First-principles data

Ta4CoZn in P4/mcc by r2SCAN -> enthalpy of formation -0.10 eV/atom
Zr-Pd-Sn compound ZrPd7Sn2 in I4/mmm, no. 139 by r2SCAN -> enthalpy of formation -0.59 eV/atom
V-Ru-Pt compound VRuPt3 in C2/m, no. 12 by r2SCAN -> enthalpy of formation -0.32 eV/atom
Co-Rh-Ir compound CoRh6Ir in P4/mmm, no. 123 by r2SCAN -> enthalpy of formation 0.00 eV/atom
W-Al compound WAl14 in P42/mnm, no. 136 by r2SCAN -> enthalpy of formation 0.03 eV/atom
Y-Ni-Al compound Y6Ni2Al in Immm, no. 71 by r2SCAN -> enthalpy of formation -0.30 eV/atom
BaCl2F8 in I-4 by r2SCAN -> enthalpy of formation -1.65 eV/atom
T2-MgAl2C2 in P-3m1 by r2SCAN -> enthalpy of formation -0.19 eV/atom
Sc-Ag-Sn compound ScAg2Sn in Pmmn, no. 59 by r2SCAN -> enthalpy of formation -0.29 eV/atom
Ba2Pt6GaSi in R-3m by r2SCAN -> enthalpy of formation -0.86 eV/atom
PbBiSbO6 in P-31c, no. 163 by r2SCAN -> enthalpy of formation -1.29 eV/atom
potassium thallium sulfide (K2Tl2S3) in C2/m, no. 12 by r2SCAN+rVV10 -> enthalpy of formation -0.77 eV/atom
Na2CmF6 in P-3, no. 147 by r2SCAN -> enthalpy of formation -3.30 eV/atom
Ba-In compound Ba4In3 in C2/c, no. 15 by r2SCAN -> enthalpy of formation -0.43 eV/atom
nickel(II) metaborate (NiB2O4) in C2/c, no. 15 by r2SCAN+U -> enthalpy of formation -2.26 eV/atom
Ba2MgPuS5 in Cmc21 by r2SCAN+rVV10 -> enthalpy of formation -2.08 eV/atom
Cr-Co compound Cr8Co in I4/mmm, no. 139 by r2SCAN -> enthalpy of formation 0.07 eV/atom
Cs-K-Au-Bi compound CsK2Au3Bi2 in R-3m, no. 166 by r2SCAN+rVV10 -> enthalpy of formation -0.44 eV/atom
Ni-Au compound Ni3Au4 in I4/mmm, no. 139 by r2SCAN -> enthalpy of formation 0.09 eV/atom
La2NiPdC in P4/mmm by r2SCAN -> enthalpy of formation -0.49 eV/atom
La3Cd2As6 in C2/m by r2SCAN -> enthalpy of formation -1.06 eV/atom
potassium actinium fluoride (KAc4F13) in I-4, no. 82 by r2SCAN -> enthalpy of formation -4.39 eV/atom
π-phase Mg3FeAl9Si5 by r2SCAN -> enthalpy of formation -0.07 eV/atom
LiPuCl5 in C2/c by r2SCAN+rVV10 -> enthalpy of formation -2.07 eV/atom